Simulation summary

## vertical HfNI/PtSTe heterostructure of monolayers
HSE06 with r2SCAN's spin-orbit shift results
calculated band gap of PtSTe: 1.230 eV
calculated band gap of HfNI: 1.367 eV

## crystalline TaW/amorphous HfO₂
r2SCAN with HSE06 band edges results
remark: a learned potential made the glass; doubtful
Schottky barrier height for holes: 3.972 eV